Computed values

formula, symmetry, theory, result
ZnRu₅Zr₂Si₂, P4/mbm, r²SCAN, number of 3p electrons per silicon atom in filled states 2.7; band center ε_3p − EF of occupied Si states -4.38 eV
V₆Li₂O₁₅, C2/m, r²SCAN+U, number of 3d electrons per vanadium atom in filled states 2.9; band center ε_3d − EF of occupied V states -5.19 eV; number of 2p electrons per oxygen atom in filled states 4.8; band center ε_2p − EF of occupied O states -4.60 eV
BiSr₂GeSe₅, Cmc2₁, r²SCAN+rVV10, number of 4p electrons per selenium atom in filled states 4.8; band center ε_4p − EF of occupied Se states -3.43 eV
RhAlSe₃, Pnma, r²SCAN, number of 3p electrons per aluminum atom in filled states 1.6; number of 4d electrons per rhodium atom in filled states 8.0; barycentre of the filled part of the Rh 4d band referenced to the valence band edge Ev -2.14 eV; number of 4p electrons per selenium atom in filled states 4.4; barycentre of the filled part of the Se 4p band referenced to the valence band edge Ev -2.90 eV
InPt₂Sc, P4/mmm, r²SCAN, number of 5p electrons per indium atom in filled states 2.2; band center ε_5p − EF of occupied In states -4.28 eV
ZnCuIr₂Sc₄, R-3m, r²SCAN, number of 3d electrons per scandium atom in filled states 1.9; band center ε_3d − EF of occupied Sc states -2.39 eV; number of 5d electrons per iridium atom in filled states 8.1; band center ε_5d − EF of occupied Ir states -2.93 eV; number of 3d electrons per copper atom in filled states 9.7; band center ε_3d − EF of occupied Cu states -3.32 eV
NbUNa₂O₆, P4mm, r²SCAN+U, number of 6d electrons per uranium atom in filled states 1.7; barycentre of the filled part of the U 6d band referenced to the valence band edge Ev -4.09 eV; number of 5f electrons per uranium atom in filled states 2.6; barycentre of the filled part of the U 5f band referenced to the valence band edge Ev -1.65 eV; number of 4d electrons per niobium atom in filled states 2.6; barycentre of the filled part of the Nb 4d band referenced to the valence band edge Ev -4.44 eV
Pt₂Pd₁₀La, Fmmm, r²SCAN, number of 5d electrons per platinum atom in filled states 8.9; band center ε_5d − EF of occupied Pt states -3.37 eV